DFT results

r2SCAN meta-GGA predicts that GaAg<sub>2</sub>Sc (P6<sub>3</sub>/mmc) has a ρλ figure of merit along the worst transport axis of 18.5 ×10⁻¹⁶ Ω m².
r2SCAN meta-GGA gives AlRu<sub>3</sub>Hf<sub>2</sub> (P4/mmm) a nearest-neighbour bond length d(Ru–Al) of 2.67 angstrom and a nearest-neighbour bond length d(Hf–Ru) of 2.74 angstrom.
r2SCAN meta-GGA gives GaRhZr<sub>2</sub> (P2<sub>1</sub>/m) a volume of 18.9 Å³/atom.
r2SCAN meta-GGA predicts that NbVP (P-62m) has a volume of 13.9 Å³/atom.